Calculated properties

Ta2AgGa5 in P4/mmm by SevenNet-0 (machine-learned potential) -> softest optical mode frequency at q = 0 (negative if unstable) -38.86 cm-1
BaMoSe4 in I41/a by r2SCAN meta-GGA -> formation enthalpy -1.00 eV atom⁻¹